Calculated properties

Within r2SCAN+rVV10, quasi-harmonic to first order, Bi1 Sc3 Te2 (space group No. 71) is found to have a mean linear thermal expansion at 300 K by r2SCAN of 13.5 10⁻⁶/K, a mean linear thermal expansion from 300 to 1000 K by r2SCAN of 14.2 10⁻⁶/K, a mean Grüneisen parameter at 300 K by r2SCAN of 1.70 and a thermal pressure coefficient at 300 K by r2SCAN of 2.68 MPa/K.